Calculated properties

Formula; Space group; System; experimental value; Functional; Remark; Result
Zn3Au2PdZr3; No. 189; (10-10) surface plane, 12.9 Å film; -; r2SCAN; doubtful: it includes the strain energy of another functional's geometry; surface energy γ 1.88 J m⁻²
Ti2Zr2C3; No. 12; (001) surface plane, 10.5 Å film; -; HSE06; -; calculated bandgap 0.00 eV
B1 scandium monophosphide; -; -; band gap = 1.1 eV (p to d gap); PBEsol; -; calculated bandgap 0.00 eV
Cu2NiCo2; No. 107; -; -; EAM (force field); -; lowest q = 0 optical phonon frequency ν_opt (minus sign if imaginary) 113.9 cm^-1
Na2K3RbAs2; No. 156; neutral Na on the K site (Na(K)) (next to 4 As, 3 K, 3 Na and 1 Rb), 32-atom cell; -; HSE06; -; "calculated max. energy gap near EF 0.670 eV; calculated HOMO-LUMO energy gap ΔEHL 0.670 eV"
Au4Ta; No. 12; neutral Au-site vacancy (V(Au)) (site 2 of 2), 30-atom cell; -; PBEsol; -; density of states within about 0.4 eV of the Fermi energy 0.651 states/eV per atom
La3Sr3Na3O2F16; No. 1; far pair; -; vdW-DF-cx; doubtful: it includes the strain energy of another functional's geometry; E_int of the pair (< 0 for attraction) -0.075 eV
InZn2Mg3; -; (110) film, about 9 Å thick (on the ordered crystal's own axes), with Li for the outermost Mg; -; SG4; -; density of states within about 0.2 eV of the Fermi energy 0.355 states/eV per atom
Hf3Zr3TaN8; R-3m; -; -; r2SCAN; -; "lattice parameter a 6.373 Å; length of lattice vector c 15.69 Å"
Ni2AgSn; Ama2; (100) surface, 8.8 Å film; -; MS0; -; density of states within about 0.2 eV of the Fermi energy 0.692 states/eV per atom
VMoTe4; No. 8; -; -; rVV10; -; density of states within about 0.2 eV of the Fermi energy 0.499 states/eV per atom
vanadium diboride; No. 164; substitutional F on the B site (F(B)), 1 in 36; -; PBEsol; -; substitution energy E_sub 3.19 eV
anticotunnite dilithium oxide; -; substitutional P on the O site (P(O)), 6.25% P; -; PBEsol; -; "total spin magnetic moment of the cell 1 μ_B; largest local magnetic moment (spin contribution) 0.364 μ_B"
A15 SnV3; -; substitutional Sb on the Sn site (Sb(Sn)), 1 in 8; -; PET-MAD-S 1.6 (machine-learned potential); -; substitution energy E_sub -0.63 eV
Pt3Zn2; -; (0001) film, about 11 Å thick ({111} on the underlying cubic axes), with Ni for the outermost Pt; -; SCAN+rVV10; -; WF 4.62 eV
tavorite-type FeLiSO4F; -; neutral Li-site vacancy (V(Li)), 32-atom cell, from the pure elements; -; r2SCAN; -; defect formation energy 2.68 eV